Calculated properties

We ran r2SCAN+rVV10 on NaSe2 in I-42d and found that its nearest-neighbour spacing d(Se–Se) is 2.37 Å and its NN Na–Se separation is 2.90 Å.
We ran r²SCAN on trigonal Fe₃Co₄Ge₂ in P3̄m1, No. 164 and found that its NN Fe–Co separation is 2.45 Å and its NN Co–Ge separation is 2.46 Å.
When monoclinic La₈Mg₃Co₂ in C2/m, No. 12 is calculated with r²SCAN, the NN La–Co separation is 2.33 Å and the nearest-neighbour spacing d(Mg–Mg) is 3.14 Å.
When monoclinic ScZr₂Te₄ in C2/m, No. 12 is calculated with r2SCAN+rVV10, the NN Sc–Te separation is 2.87 Å and the NN Zr–Te separation is 2.87 Å.
When monoclinic PSe in C2/m, No. 12 is calculated with r2SCAN+rVV10, the nearest-neighbour spacing d(P–P) is 2.23 Å and the NN P–Se separation is 2.31 Å.
We ran r²SCAN on triclinic MnTi₅Se₁₀ in P1̄, No. 2 and found that its NN Ti–Se separation is 2.51 Å and its NN Mn–Se separation is 2.63 Å.
When tetragonal HgBeSe₂ in P4̄m2, No. 115 is calculated with r²SCAN, the NN Be–Se separation is 2.28 Å and the NN Hg–Se separation is 2.65 Å.
We ran r2SCAN+U+rVV10 on monoclinic K₂CrSnBr₆ in P2₁/c, No. 14 and found that its NN Cr–Br separation is 2.55 Å, its NN Sn–Br separation is 2.92 Å and its NN K–Br separation is 3.26 Å.